Simulation summary

## fluorine-functionalized amorphous HfO<sub>2</sub> at a coverage of 6.7 F/nm², reaction [C2H6N]* + MoCl5 → Cl* + [C2H6N]MoCl4 at a full inhibitor layer of (dimethylamino)trimethylsilane (bound by SiMe3(NMe2) + F* → C2H6N* + SiC3H9F; 2.5 per nm²), 1.19 nm² supercell, gas pressure 10 Pa
transition-state theory on optB88-vdW//r²SCAN+rVV10 results
remark: not checked against measurements; an unconfirmed saddle; in the adsorbed product the ligand only bridges to the surface; one patch of a glass that a learned potential made; other bonds change too; the slab has a lower form; with estimated vibrations
lg(k<sub>rev</sub>/s⁻¹), T = 400 °C: 0.9

## bare Ru(0001), reaction Ir(MeCp)(chd) → C12H14Ir* + H* (by C-H scission; Ir(MeCp)(chd) = (1,3-cyclohexadiene)(methylcyclopentadienyl)iridium), 1.01 nm² cell, gas at 10 Pa
transition-state theory on rev-vdW-DF2//r²SCAN+rVV10 results
remark: this method missed its lab check on sticking probabilities; a higher saddle may lie on the way; crowded by its periodic images; with estimated vibrations
lg(k<sub>rev</sub>/s⁻¹), T = 250 °C: 1.1
log10 of the reaction probability per surface collision at 250 °C: 0.0